With PBEsol, we obtain for La4C4S3O (Cm) (remark: doubtful: the cell and its end members may not have kept one structure) a ΔE_mix vs. C2/m LaCO and C2/m LaCS of 53.29 meV per atom.